First-principles data

ωB97M-V//ωB97X-D3(BJ) gives the gas-phase ion-pair formation e⁻ + Hf(CF3)(NMe2)3 → Hf(CF3)(NMe2)2⁺ (rearranged) + NMe2⁻ + e⁻ (remark: not checked against measurements) a 0 K thermochemical threshold energy of 8.02 eV.

PBEsol ΔSCF on r²SCAN+rVV10 geometries gives a surface O atom (bonded to 3 Hf, and to Zr of the adsorbate; 1.5 Å below the adsorbate-free surface's top heavy atom) beside the adsorbed product of the step O-H* + O-Zr(C5H5)(NMe2)2* → (O)2Zr(C5H5)(NMe2)* + HNMe2 (earlier: ZrCp(NMe2)3 binds at O-H and loses NMe2 as HNMe2) on hydroxylated monoclinic HfO$_2$($\bar{1}$11) surface (2.3 terminal OH/nm², 2.3 bridging OH/nm²) (coverage = 0.76/nm2) (remark: its lab check passed, but had no case like this; the product may have lower forms) an O 1s BE (vs. E$_{vac}$ of the adsorbate-free surface, one-point calibration to experiment) of 535.34 eV and an O 1s core-level shift with respect to the substrate line of -0.01 eV.

r²SCAN+rVV10//rev-vdW-DF2 predicts that the reaction Rh(acac)(cod)* → Rh(cod)* + acac* on Rh(111) precovered with 7.6 O per nm² (1.57 nm² cell, acac: acetylacetonate, cod: 1,5-cyclooctadiene) (remark: the same calculation in rev-vdW-DF2 missed its lab check on clean surfaces' barriers; the layer has a lower arrangement that the search missed; the layer rearranges into a higher form than its reference, and a lower one may exist; the search may have missed a lower arrangement of the layer; the slab's lower magnetic state isn't used; the clean surface's value is doubtful) has a transition-state energy relative to that on the clean surface, both referenced to the gas phase of 1.65 eV.

r²SCAN ΔSCF on r²SCAN+rVV10 geometries gives an N atom (in C2H6N; bonded to 2 C, and to Si of the surface) of reacted Ti(NMe2)4 (split into C6H18N3Ti (on N and Si) and C2H6N (on Si)) on bare β-Si3N4(0001) (coverage 0.67 per nm²) (remark: its lab check passed, but had no case like this; the surface is metastable, as it has a lower form; other products may be lower) a N 1s BE (vs. E$_{vac}$ of the adsorbate-free surface, one-point calibration to experiment) of 403.82 eV, a N 1s core-level shift with respect to the substrate line of 1.18 eV, an initial-state contribution to the N 1s core-level shift relative to the substrate peak of 0.97 eV and a final-state term of ΔE$_B$(N 1s) relative to the substrate peak of 0.21 eV.

PBEsol with a finer k-mesh on r²SCAN+rVV10 geometries gives a shorted capacitor of polar (Pca21) Hf0.5Zr0.5O2 (111) between Rh(111) electrodes (6 cation planes thick, ordered alloy, fcc Rh strained to fit the film, abrupt single-domain model, polarization counted from cubic fluorite, with 1/2 F added for each outermost cation at its top interface, polarized toward the top interface) (remark: not checked against measurements; the film became distorted at an interface; includes any change in the interface's reconstruction) an energy change from the stoichiometric interface (relative to F2 at 0 K, uncorrected) of -3.00 eV per F added.

r²SCAN molecular dynamics gives the recoil ejection of Al from the surface of Cl/NiAl(110) at a coverage of 4.3 atoms/nm² on the initially bare surface (kick along the outward normal to the Al atom, which has 6 Al-Ni, 4 Al-Al and 1 Al-Cl bonds to the surface and lies 1.92 Å below the highest atom, 0.92 nm² cell at 0 K, one trajectory after a recoil of 9.264 eV) a local moment μ_Al (within atomic spheres, t = 62.24 fs) of 0.00 μB, a local moment μ_Al (within atomic spheres, t = 75.4 fs) of 0.00 μB, a local moment μ_Al (within atomic spheres, t = 89.4 fs) of 0.00 μB, a local moment μ_Al (within atomic spheres, t = 104.1 fs) of 0.06 μB, a local moment μ_Al (within atomic spheres, t = 121.49 fs) of 0.08 μB and a local moment μ_Al (within atomic spheres, t = 141.69 fs) of 0.09 μB.

r²SCAN + T-matrix and Boltzmann transport gives substitutional Ta on the Ga site (TaGa) in zinc blende gallium antimonide (charge state 0, 2 unpaired spins, defect concentration 1e20 cm⁻³) (remark: this method missed its lab check; leaves out scattering by the defect's spin or reorientation) a κ$_L$ at 200 K of 25.6 W/(m·K), a κ$_L$ at 400 K of 14.9 W/(m·K) and a κ$_L$ at 600 K of 10.5 W/(m·K).

hybrid DFT (HSE06) predicts that an added N atom (bonded to 2 H at 1.01 to 1.02 Å and 1 Si at 1.73 Å; 0.7 Å into the amorphous HfO2 from the interface) at a Si dangling bond (backed by two Si and one O) with added NH2 (charge 0; 0.4 Å into the amorphous HfO2 from the interface) in a stack of HfO$_2$/Si(001) (remark: one small model of the interface) has a q$_{IAO}$(N) in the ground state of -0.91 e.

transition-state theory with Eckart tunneling on CCSD(T)//ωB97X-D3(BJ) predicts that SiH$_2$I$_2$ + GeH$_3$ → SiH$_2$I + GeH$_3$I (abstraction, gas phase) (remark: this method's rates of abstraction were about tenfold off measurements; its basis overbinds saddles with such heavy atoms, so the barrier is probably too low) has a common logarithm of the high-pressure limiting rate coefficient in cm³ molecule⁻¹ s⁻¹ at 100 °C of -16.5, a common logarithm of the high-pressure limiting rate coefficient in cm³ molecule⁻¹ s⁻¹ at 200 °C of -15.7, a common logarithm of the high-pressure limiting rate coefficient in cm³ molecule⁻¹ s⁻¹ at 300 °C of -15.2 and a common logarithm of the high-pressure limiting rate coefficient in cm³ molecule⁻¹ s⁻¹ at 400 °C of -14.8.

r²SCAN ΔSCF gives an O atom (neighbours Ga at 1.82 Å (which has 4 O), Ga at 1.83 Å (4 O), Zn at 2.03 Å (4 O)) in a-Ga-Zn-O (cation ratio Ga:Zn = 2:1) (quenched sample no. 3, free of defects) (remark: not checked against measurements; a learned potential made the glass) an O 1s BE shift vs. mean O BE of the defect-free film of 0.04 eV.

rev-vdW-DF2 predicts that the reaction Al(Me-amd)I* → Al(Me-amd)* + I* on Al/Cu-terminated θ-CuAl2(101) (Me-amd: N,N'-dimethylacetamidinate) has a d$_{TS}$(Al-I), breaking bond of 3.30 Å, an imaginary frequency of the transition state (magnitude, rigid slab) of 42 1/cm, a total net Bader charge of the adsorbed species in the TS geometry of 0.35 e and an E$_{ZPE}$(TS) − E$_{ZPE}$(IS) of -0.02 eV.

ωB97M-V/SMD//B3LYP-D4 predicts that the cleavage of the Si–Ge bond by aqueous OH⁻ in the SiH$_2$(GeH$_3$)-GeH$_3$ cluster model of SiGe (1 further explicit water, etchant at 1 mol/L, an alternative to the lowest path found, direct path with no adduct) (remark: this method missed its lab check; with so few waters the barrier may be far off; ωB97M-V's barriers for Ge and SiGe are far above those from measured etch rates) has an activation free energy at 25 °C (largest rise from the reactants or any earlier minimum) of 43.3 kJ mol⁻¹.